{"formula": "Ba2TiSnO6", "sg": "P4/mmm", "case": "+3% biaxial strain in the (110) plane", "xc": "DFT-PBEsol", "out-of-plane strain normal to (110) [%]": -1.812}